DFT results

When the (10-11) surface of Ba8La15RhO32 (R-3m) is calculated with DFT (r2SCAN), the E_surf is 0.79 J/m².